Computed values

Co₂Rh₇ (101̄0) (P3̄1m) (7.9 Å thick) was studied in DFT-r2SCAN (remark: not the ground state), where its average DOS within approximately ±0.2 eV of the Fermi level equals 1.219 states/eV per atom, its near-E_F spin polarization equals -0.89 % and its maximum local spin moment equals 2.303 μ_B.
Within r2SCAN+D3(BJ)-ATM, the (11-20) surface of AgCu3 (R-3m) (5.3 Å film) is found to have an average DOS within approximately ±0.2 eV of the Fermi level of 0.338 states/eV per atom.
A (001) film of Pt2Cu (about 11 Å thick, with Al for the outermost Pt) was studied in DFT-PBEsol, where its average DOS within approximately ±0.2 eV of the Fermi level equals 0.588 states/eV per atom.
Within HSEsol, In₃PdSc₄ (110) (P4/mmm) (7.0 Å thick) is found to have an average DOS within approximately ±0.2 eV of the Fermi level of 0.619 states/eV per atom.
AlPt₂MgBa (100) (I4̄m2) (6.4 Å thick) was studied in DFT-HSE06, where its average DOS within approximately ±0.2 eV of the Fermi level equals 0.361 states/eV per atom.
Within DFT-HSE06, the (110) surface of Ta5Mn4Fe (P4/mmm) (8.6 Å film) is found to have an average DOS within approximately ±0.2 eV of the Fermi level of 0.392 states/eV per atom, a near-E_F spin polarization of -20.49 % and a maximum local spin moment of 3.338 μ_B.
CuRhZrSi₂ (100) (I4̄m2) (3.7 Å thick) was studied in HISS, where its average DOS within approximately ±0.2 eV of the Fermi level equals 0.410 states/eV per atom.
Within DFT-r2SCAN, rock-salt indium monoselenide (001) (11.6 Å thick) is found to have an average DOS within approximately ±0.2 eV of the Fermi level of 0.396 states/eV per atom.
SrMg2Au (Cmcm) was studied in DFT-HSE06, where its average DOS within approximately ±0.2 eV of the Fermi level equals 0.458 states/eV per atom.
Within DFT-PBEsol, W₃Nb₂Ta (P4/mmm) is found to have an average DOS within approximately ±0.2 eV of the Fermi level of 0.659 states/eV per atom.
Within BEEF-vdW, W₄Ti₃ (0001) (R3̄m) (19.0 Å thick) is found to have an average DOS within approximately ±0.2 eV of the Fermi level of 0.955 states/eV per atom.
ZnCu₂Au (100) (I4̄m2) (5.6 Å thick) was studied in r2SCAN+rVV10, where its average DOS within approximately ±0.2 eV of the Fermi level equals 0.306 states/eV per atom.